Calculated properties

According to r²SCAN+rVV10, a substitutional manganese impurity at the cobalt site (Mn(Co)) in La2Co2Si (R-3m, #166) (1 out of 14) has an electronic DOS in a window of about ±0.4 eV centered on the Fermi energy of 0.878 states/eV per atom, a spin polarisation in the vicinity of the Fermi level of -10.98 %, a total spin moment per cell of 10.59 μB and a largest on-site spin moment of 3.095 μB. According to DFT-r2SCAN, a neutral Cr interstitial in SrCr2As2 (I4/mmm) (25-atom cell) (remark: not the ground state; doubtful) has an electronic DOS in a window of about ±0.4 eV centered on the Fermi energy of 0.582 states/eV per atom, a spin polarisation in the vicinity of the Fermi level of -1.21 %, a total spin moment per cell of 26.61 μB and a largest on-site spin moment of 2.920 μB. According to DFT-HSE06, a substitutional titanium impurity at the scandium site (Ti(Sc)) (site 2 of 3) in Sc3HfC2Sb2 (P3m1, #156) (1 out of 12) has an electronic DOS in a window of about ±0.4 eV centered on the Fermi energy of 0.389 states/eV per atom. At the DFT-PBEsol level, V substituting for Nb in TaNbC (P3m1) (16.7% V) shows an electronic DOS in a window of about ±0.4 eV centered on the Fermi energy of 0.410 states/eV per atom. According to rVV10, HfNb2Al2 (P4/mbm, #127) has an electronic DOS in a window of about ±0.4 eV centered on the Fermi energy of 0.662 states/eV per atom. At the DFT-PBEsol level, Hf23WO6 (C2) shows an electronic DOS in a window of about ±0.4 eV centered on the Fermi energy of 0.637 states/eV per atom. At the DFT (LDA) level, a neutral carbon monovacancy (v(C)) (site 3 of 3) in monoclinic V6C5 (C2/m, #12) (33 atoms per supercell) shows an electronic DOS in a window of about ±0.4 eV centered on the Fermi energy of 0.547 states/eV per atom. At the r²SCAN+SOC level, a neutral Li interstitial in MgIrZn2O6 (R3) (40-atom cell) shows an electronic DOS in a window of about ±0.4 eV centered on the Fermi energy of 0.431 states/eV per atom. According to TASK, ordered Mn2Co3Si0.5Ge0.5 (Amm2, #38) has an electronic DOS in a window of about ±0.4 eV centered on the Fermi energy of 0.632 states/eV per atom, a spin polarisation in the vicinity of the Fermi level of -21.97 % and a largest on-site spin moment of 3.637 μB. At the DFT (LDA) level, Mg substituting for Hf (13-fold site) in Hf3Te2 (I4/mmm) (1 in 15) shows an electronic DOS in a window of about ±0.4 eV centered on the Fermi energy of 0.578 states/eV per atom. At the DFT-PBEsol level, a neutral silver monovacancy (V(Ag)) (site 3 of 3) in Ba6Ag5Ga (C2/m, #12) (24 atoms per supercell) shows an electronic DOS in a window of about ±0.4 eV centered on the Fermi energy of 0.812 states/eV per atom. According to r²SCAN+rVV10, Ni2GaP (P21/c, #14) has an electronic DOS in a window of about ±0.4 eV centered on the Fermi energy of 0.304 states/eV per atom.